Relaxed structures from a DFT study of SiH3SiH2 adsorbed on Si-terminated Mo3Si(110) precovered with 5.9 I per nm²

They can include metastable forms and reference structures, such as a clean host or a free molecule. Learned potentials proposed many of the starting structures, and made any amorphous part.

A slab (H5I8Mo48Si26), relaxed in rev-vdW-DF2 with the first 32 atoms held:
87
Lattice="11.9807 0 0 -3.9936 11.2955 0 0 0 25" pbc="T T F"
Si 5.99 0 6
Si 9.984 1.412 6
Si 1.997 2.824 6
Si 5.99 4.236 6
Si -1.997 5.648 6
Si 1.997 7.06 6
Si 5.99 8.472 6
Si -1.997 9.884 6
Mo 0.499 0.706 6.865
Mo 3.494 0.706 6.865
Mo -0.499 3.53 6.865
Mo 8.486 3.53 6.865
Mo 4.493 6.354 6.865
Mo 7.488 6.354 6.865
Mo 0.499 9.178 6.865
Mo 3.494 9.178 6.865
Mo 7.987 0.706 7.729
Mo 5.99 2.118 7.729
Mo 3.994 3.53 7.729
Mo 1.997 4.942 7.729
Mo 0 6.354 7.729
Mo -1.997 7.766 7.729
Mo 7.987 9.178 7.729
Mo 5.99 10.589 7.729
Mo 1.498 2.118 8.594
Mo 10.483 2.118 8.594
Mo 6.489 4.942 8.594
Mo 9.485 4.942 8.594
Mo 2.496 7.766 8.594
Mo 5.491 7.766 8.594
Mo -1.498 10.589 8.594
Mo 1.498 10.589 8.594
Si 3.993 1.42 9.429
Si 7.971 2.833 9.425
Si -0.003 4.231 9.418
Si 3.996 5.641 9.448
Si 7.998 7.055 9.427
Si 0.002 8.468 9.432
Si 4.007 9.905 9.446
Si 7.977 11.273 9.45
Mo 9.454 0.645 10.341
Mo 6.546 0.801 10.32
Mo 1.464 6.271 10.312
Mo -1.409 6.426 10.331
Mo -2.549 9.089 10.324
Mo 6.521 9.234 10.348
Mo 5.399 3.454 10.351
Mo 2.54 3.609 10.353
Mo 1.991 0.691 11.097
Mo -0.014 2.111 11.112
Mo 9.977 3.513 11.13
Mo 7.986 4.946 11.091
Mo 2.018 9.194 11.086
Mo 0.01 10.593 11.137
Mo 5.99 6.368 11.152
Mo 4.009 7.776 11.15
Mo 7.641 2.293 12.068
Mo 0.397 4.827 12.143
Mo 8.355 7.589 12.078
Mo -0.359 7.962 12.115
Mo 4.463 10.477 12.115
Mo 7.541 10.707 12.113
Mo 4.341 1.883 12.178
Mo 3.541 5.089 12.272
Si 6.034 0.034 12.675
Si 1.985 2.754 12.69
Si 5.93 4.258 12.685
Si -1.954 5.634 12.673
Si 1.998 7.103 12.673
Si -2.002 9.832 12.682
Si 10.006 1.408 12.854
Si 6.005 8.488 12.872
H 0.292 5.033 13.933
H 3.745 4.801 14.022
Si 1.945 4.587 14.181
I 7.224 3.336 14.712
I 8.909 6.7 14.768
I 0.588 7.979 14.849
I -3.281 10.636 14.795
I 3.384 10.647 14.801
I 3.958 1.595 14.956
I 10.558 2.206 15.324
I 5.464 7.707 15.321
Si 1.783 4.673 16.525
H 0.431 5.192 16.872
H 2.849 5.6 17.009
H 1.98 3.307 17.081

A slab (H5I8Mo48Si26), relaxed in rev-vdW-DF2 with the first 32 atoms held:
87
Lattice="11.9807 0 0 -3.9936 11.2955 0 0 0 25" pbc="T T F"
Si 5.99 0 6
Si 9.984 1.412 6
Si 1.997 2.824 6
Si 5.99 4.236 6
Si -1.997 5.648 6
Si 1.997 7.06 6
Si 5.99 8.472 6
Si -1.997 9.884 6
Mo 0.499 0.706 6.865
Mo 3.494 0.706 6.865
Mo -0.499 3.53 6.865
Mo 8.486 3.53 6.865
Mo 4.493 6.354 6.865
Mo 7.488 6.354 6.865
Mo 0.499 9.178 6.865
Mo 3.494 9.178 6.865
Mo 7.987 0.706 7.729
Mo 5.99 2.118 7.729
Mo 3.994 3.53 7.729
Mo 1.997 4.942 7.729
Mo 0 6.354 7.729
Mo -1.997 7.766 7.729
Mo 7.987 9.178 7.729
Mo 5.99 10.589 7.729
Mo 1.498 2.118 8.594
Mo 10.483 2.118 8.594
Mo 6.489 4.942 8.594
Mo 9.485 4.942 8.594
Mo 2.496 7.766 8.594
Mo 5.491 7.766 8.594
Mo -1.498 10.589 8.594
Mo 1.498 10.589 8.594
Si 3.993 1.42 9.428
Si 7.972 2.833 9.425
Si -0.002 4.232 9.42
Si 3.996 5.643 9.447
Si 7.999 7.055 9.427
Si 0.003 8.467 9.432
Si 4.007 9.905 9.446
Si 7.977 11.273 9.45
Mo 9.454 0.646 10.341
Mo 6.546 0.8 10.319
Mo 2.541 3.609 10.348
Mo 1.463 6.269 10.316
Mo -1.408 6.425 10.332
Mo -2.548 9.088 10.324
Mo 6.522 9.234 10.347
Mo 5.4 3.454 10.351
Mo 1.992 0.69 11.096
Mo -0.014 2.112 11.113
Mo 9.978 3.514 11.133
Mo 7.989 4.948 11.091
Mo 4.009 7.776 11.15
Mo 2.018 9.194 11.087
Mo 0.011 10.593 11.137
Mo 5.993 6.37 11.15
Mo 7.64 2.293 12.067
Mo 8.355 7.59 12.079
Mo -0.359 7.964 12.115
Mo 4.463 10.477 12.115
Mo 7.54 10.707 12.113
Mo 4.342 1.884 12.177
Mo 0.402 4.825 12.156
Mo 3.547 5.089 12.263
Si 6.034 0.035 12.675
Si 1.99 2.757 12.682
Si 5.935 4.262 12.682
Si -1.952 5.637 12.676
Si 2 7.104 12.677
Si -2.002 9.834 12.682
Si 10.004 1.407 12.854
Si 6.004 8.489 12.872
H 3.8 4.788 13.997
H 0.329 5.025 13.961
Si 1.98 4.592 14.179
I 7.219 3.337 14.711
I 8.903 6.702 14.768
I 0.579 7.987 14.842
I -3.28 10.637 14.795
I 3.383 10.647 14.803
I 3.953 1.601 14.961
I 10.543 2.197 15.325
I 5.457 7.701 15.32
Si 1.992 4.507 16.529
H 1.57 3.145 16.952
H 3.389 4.804 16.954
H 1.05 5.528 17.072

A slab (H5I8Mo48Si26), relaxed in rev-vdW-DF2 with the first 32 atoms held:
87
Lattice="11.9807 0 0 -3.9936 11.2955 0 0 0 25" pbc="T T F"
Si 5.99 0 6
Si 9.984 1.412 6
Si 1.997 2.824 6
Si 5.99 4.236 6
Si -1.997 5.648 6
Si 1.997 7.06 6
Si 5.99 8.472 6
Si -1.997 9.884 6
Mo 0.499 0.706 6.865
Mo 3.494 0.706 6.865
Mo -0.499 3.53 6.865
Mo 8.486 3.53 6.865
Mo 4.493 6.354 6.865
Mo 7.488 6.354 6.865
Mo 0.499 9.178 6.865
Mo 3.494 9.178 6.865
Mo 7.987 0.706 7.729
Mo 5.99 2.118 7.729
Mo 3.994 3.53 7.729
Mo 1.997 4.942 7.729
Mo 0 6.354 7.729
Mo -1.997 7.766 7.729
Mo 7.987 9.178 7.729
Mo 5.99 10.589 7.729
Mo 1.498 2.118 8.594
Mo 10.483 2.118 8.594
Mo 6.489 4.942 8.594
Mo 9.485 4.942 8.594
Mo 2.496 7.766 8.594
Mo 5.491 7.766 8.594
Mo -1.498 10.589 8.594
Mo 1.498 10.589 8.594
Si 3.992 1.421 9.434
Si 7.982 2.819 9.433
Si -0.004 4.245 9.437
Si 3.991 5.658 9.448
Si 7.982 7.054 9.429
Si -0.004 8.452 9.437
Si 3.99 9.887 9.433
Si 7.971 11.29 9.45
Mo 9.425 0.635 10.315
Mo 6.541 0.799 10.328
Mo 5.427 3.455 10.316
Mo 2.546 3.624 10.323
Mo 1.424 6.262 10.346
Mo -2.557 9.116 10.289
Mo 6.54 9.244 10.341
Mo -1.448 6.424 10.363
Mo 1.997 0.702 11.11
Mo 0.007 2.125 11.12
Mo 9.982 3.527 11.139
Mo 7.971 4.93 11.096
Mo 4.008 7.774 11.132
Mo 1.996 9.167 11.11
Mo -0.002 10.584 11.112
Mo 5.998 6.367 11.156
Mo 4.393 1.952 12.109
Mo 3.637 5.087 12.125
Mo 8.386 7.701 12.09
Mo -0.364 7.943 12.134
Mo 4.397 10.417 12.074
Mo 7.593 10.714 12.135
Mo 7.624 2.297 12.152
Mo 0.348 4.71 12.211
Si 5.98 0.052 12.681
Si 9.936 1.381 12.693
Si 2.017 2.844 12.687
Si 5.955 4.185 12.694
Si -1.984 5.652 12.734
Si 1.958 7.042 12.688
Si -2.051 9.855 12.681
Si 6.025 8.536 12.854
H 8.44 7.929 13.95
H 7.371 5.767 14.473
Si 8.691 6.445 14.526
I 3.264 10.375 14.743
I 11.221 0.518 14.81
I 3.335 1.946 14.822
I 3.191 6.017 14.775
I -0.627 8.919 14.834
I 7.323 2.952 14.898
I -0.076 4.355 14.957
I 6.006 8.245 15.545
Si 9.257 6.805 16.792
H -1.313 6.449 17.105
H 8.973 8.205 17.215
H 8.337 5.871 17.515

A slab (H5I8Mo48Si26), relaxed in rev-vdW-DF2 with the first 32 atoms held:
87
Lattice="11.9807 0 0 -3.9936 11.2955 0 0 0 25" pbc="T T F"
Si 5.99 0 6
Si 9.984 1.412 6
Si 1.997 2.824 6
Si 5.99 4.236 6
Si -1.997 5.648 6
Si 1.997 7.06 6
Si 5.99 8.472 6
Si -1.997 9.884 6
Mo 0.499 0.706 6.865
Mo 3.494 0.706 6.865
Mo -0.499 3.53 6.865
Mo 8.486 3.53 6.865
Mo 4.493 6.354 6.865
Mo 7.488 6.354 6.865
Mo 0.499 9.178 6.865
Mo 3.494 9.178 6.865
Mo 7.987 0.706 7.729
Mo 5.99 2.118 7.729
Mo 3.994 3.53 7.729
Mo 1.997 4.942 7.729
Mo 0 6.354 7.729
Mo -1.997 7.766 7.729
Mo 7.987 9.178 7.729
Mo 5.99 10.589 7.729
Mo 1.498 2.118 8.594
Mo 10.483 2.118 8.594
Mo 6.489 4.942 8.594
Mo 9.485 4.942 8.594
Mo 2.496 7.766 8.594
Mo 5.491 7.766 8.594
Mo -1.498 10.589 8.594
Mo 1.498 10.589 8.594
Si 3.987 1.421 9.427
Si 7.974 2.831 9.425
Si 0.001 4.225 9.434
Si 7.996 7.058 9.421
Si -0.001 8.465 9.426
Si 4.003 9.899 9.446
Si 7.98 11.277 9.445
Si 3.994 5.639 9.459
Mo 9.45 0.642 10.337
Mo 6.541 0.797 10.315
Mo 5.395 3.454 10.343
Mo 1.462 6.267 10.314
Mo -1.416 6.424 10.326
Mo -2.545 9.092 10.318
Mo 6.527 9.237 10.339
Mo 2.552 3.616 10.377
Mo 1.993 0.698 11.096
Mo -0.021 2.1 11.12
Mo 9.981 3.507 11.144
Mo 7.996 4.947 11.078
Mo 2.006 9.179 11.083
Mo 0.008 10.594 11.127
Mo 5.998 6.38 11.152
Mo 4.008 7.776 11.159
Mo 7.639 2.274 12.058
Mo 0.394 4.827 12.132
Mo 8.358 7.594 12.069
Mo -0.372 7.962 12.111
Mo 4.444 10.459 12.1
Mo 7.556 10.713 12.103
Mo 4.345 1.881 12.183
Mo 3.597 5.152 12.27
Si 5.975 4.238 12.641
Si 6.018 0.027 12.669
Si 1.986 2.767 12.692
Si -1.947 5.644 12.67
Si 1.964 7.073 12.676
Si -1.996 9.839 12.674
Si 9.975 1.361 12.859
Si 6.03 8.525 12.866
H 0.307 4.992 14.03
H 4.371 5.186 13.957
Si 1.435 3.965 14.584
I 7.213 3.322 14.701
I 8.864 6.683 14.745
I 0.435 8.012 14.842
I 3.316 10.545 14.763
I -3.246 10.672 14.773
I 3.989 1.527 14.947
Si 3.259 5.271 15.134
I 5.716 8.024 15.447
I 10.244 1.818 15.454
H 2.979 6.651 15.589
H 0.662 3.309 15.679
H 4.188 4.598 16.091
